Simulation summary

PBEsol run on NaCu2LaP2 (#164) finished: D(E) averaged from about 0.2 eV below to about 0.2 eV above EF = 0.133 states/eV per atom
PBEsol run on MgZnIn (#12) finished: D(E) averaged from about 0.2 eV below to about 0.2 eV above EF = 0.354 states/eV per atom
LDA run on Co3CuAl2 (#156), at 1.5 GPa (remark: doubtful) finished: D(E) averaged from about 0.2 eV below to about 0.2 eV above EF = 1.003 states/eV per atom, spin polarisation near the Fermi level = -13.34 %, largest atomic spin magnetic moment = 1.037 μB
vdW-DF2 run on Al3S4 (#12), on the lattice of Sc3S4 finished: D(E) averaged from about 0.2 eV below to about 0.2 eV above EF = 0.207 states/eV per atom
PBEsol run on Sc2Cd (#139) finished: D(E) averaged from about 0.2 eV below to about 0.2 eV above EF = 1.589 states/eV per atom, mean Fermi speed = 2.361 10⁵ m/s
r²SCAN run on TaN (P-62m), +2% uniaxial strain along [1-100] (remark: doubtful: the average over energy may be far from the value at the Fermi level itself, and can even change the other way) finished: D(E) averaged from about 0.2 eV below to about 0.2 eV above EF = 0.089 states/eV per atom
r²SCAN run on MgPt6Ga (P4/mmm) finished: D(E) averaged from about 0.2 eV below to about 0.2 eV above EF = 0.701 states/eV per atom
PBEsol run on Ru4AuGa5 (#123) finished: D(E) averaged from about 0.2 eV below to about 0.2 eV above EF = 0.570 states/eV per atom, modulus of rigidity (Hill average) = 67.15 GPa, E_VRH = 181.1 GPa, C11 = 292.0 GPa, C12 = 163.2 GPa, C13 = 148.7 GPa
TPSS run on ordered Pb2NBr0.5I0.5 (#166) finished: D(E) averaged from about 0.2 eV below to about 0.2 eV above EF = 0.143 states/eV per atom
rMS-RPBEl run on Ti2FeCo (#123) finished: D(E) averaged from about 0.2 eV below to about 0.2 eV above EF = 0.518 states/eV per atom, mean Fermi speed = 3.568 10⁵ m/s, spin polarisation near the Fermi level = 56.33 %, largest atomic spin magnetic moment = 1.097 μB
r²SCAN+rVV10 run on ordered Ta0.5Nb0.5N (#164), +1.5% biaxial strain in the (11-20) plane finished: D(E) averaged from about 0.2 eV below to about 0.2 eV above EF = 0.229 states/eV per atom, energy relative to the unstrained structure = 9.335 meV atom⁻¹, average in-plane normal stress (+ tensile, − compressive) = 9.615 GPa
LDA run on Pb2HgSnS4 (#25) finished: D(E) averaged from about 0.2 eV below to about 0.2 eV above EF = 0.123 states/eV per atom
mBEEF run on WTlOCl4 (C2/m) (remark: doubtful: a missing or small moment may come from starting with too little spin, or none) finished: D(E) averaged from about 0.2 eV below to about 0.2 eV above EF = 0.851 states/eV per atom
r²SCAN+SOC run on MnCu4Hg5 (#123), -2.4% biaxial strain in the (001) plane finished: D(E) averaged from about 0.2 eV below to about 0.2 eV above EF = 0.299 states/eV per atom, largest atomic spin magnetic moment = 4.125 μB, magnitude of the largest atomic orbital magnetic moment = 0.010 μB
PBEsol run on ordered Si2.5Sn1.5C (#8), +2% uniaxial strain along [010], other dimensions held finished: D(E) averaged from about 0.2 eV below to about 0.2 eV above EF = 0.199 states/eV per atom
OFR2 run on SrPdPb3 (#107) (remark: doubtful) finished: D(E) averaged from about 0.2 eV below to about 0.2 eV above EF = 0.361 states/eV per atom
BEEF-vdW run on TiNb2TaC4 (P2/m), on the lattice of TiW2TaC4 finished: D(E) averaged from about 0.2 eV below to about 0.2 eV above EF = 0.331 states/eV per atom
LDA run on Ru7Pt (#187) finished: D(E) averaged from about 0.2 eV below to about 0.2 eV above EF = 0.865 states/eV per atom
HSE06 run on Pb (Pm-3n) (remark: doubtful: the k-mesh, or the interpolation on it, may be too coarse) finished: D(E) averaged from about 0.2 eV below to about 0.2 eV above EF = 0.551 states/eV per atom
BLYP run on hexagonal WC (#187) finished: D(E) averaged from about 0.2 eV below to about 0.2 eV above EF = 0.159 states/eV per atom
v2-sregTM run on NiAl3 (#47), -2.4% biaxial strain in the (010) plane, other dimensions held finished: D(E) averaged from about 0.2 eV below to about 0.2 eV above EF = 0.402 states/eV per atom, mean Fermi speed = 7.161 10⁵ m/s
PBEsol+SOC run on Mn2Zr2CSi2 (#139) finished: D(E) averaged from about 0.2 eV below to about 0.2 eV above EF = 0.621 states/eV per atom, largest atomic spin magnetic moment = 0.850 μB, magnitude of the largest atomic orbital magnetic moment = 0.008 μB
SCAN run on Mn3Sn2O2 (#166) finished: D(E) averaged from about 0.2 eV below to about 0.2 eV above EF = 0.388 states/eV per atom, spin polarisation near the Fermi level = 12.64 %, largest atomic spin magnetic moment = 3.492 μB
PBEsol run on CdGa3 (#65) (remark: doubtful: it relaxed to a cell whose proportions differ from the given one's by over 8%) finished: D(E) averaged from about 0.2 eV below to about 0.2 eV above EF = 0.342 states/eV per atom, mean Fermi speed = 12.12 10⁵ m/s
AM05 run on Ti3Ni (Pm-3n) finished: D(E) averaged from about 0.2 eV below to about 0.2 eV above EF = 1.333 states/eV per atom
r²SCAN run on Co3Ge (#63), no spin finished: D(E) averaged from about 0.2 eV below to about 0.2 eV above EF = 1.951 states/eV per atom, ΔE vs. the FM-initialized calculation = 282.2 meV per Co atom
LAK run on Pd2AuBi4 (#166), at 3 GPa finished: D(E) averaged from about 0.2 eV below to about 0.2 eV above EF = 0.351 states/eV per atom
PBEsol run on Ge3Si2C (#8), -1% biaxial strain in the (001) plane finished: D(E) averaged from about 0.2 eV below to about 0.2 eV above EF = 0.113 states/eV per atom, energy relative to the unstrained structure = 2.363 meV atom⁻¹, average in-plane normal stress (+ tensile, − compressive) = -1.997 GPa
r²SCAN run on ordered In0.5Ga0.5Bi (#122), +3.6% biaxial strain in the (001) plane, other dimensions held finished: D(E) averaged from about 0.2 eV below to about 0.2 eV above EF = 0.074 states/eV per atom, average in-plane normal stress (+ tensile, − compressive) = 2.641 GPa
HISS+SOC run on Ta2V3W (#166), -1% biaxial strain in the (11-20) plane finished: D(E) averaged from about 0.2 eV below to about 0.2 eV above EF = 0.220 states/eV per atom
HSE06 run on VCuSn2 (#123) (remark: not the ground state; doubtful) finished: D(E) averaged from about 0.2 eV below to about 0.2 eV above EF = 0.471 states/eV per atom, mean Fermi speed = 8.189 10⁵ m/s
r²SCAN run on RuZrNbN2 (R3m), -3% uniaxial strain along [0001], other dimensions held finished: D(E) averaged from about 0.2 eV below to about 0.2 eV above EF = 0.570 states/eV per atom, energy relative to the unstrained structure = 15.89 meV atom⁻¹, uniaxial stress (+ tensile, − compressive) = -13.63 GPa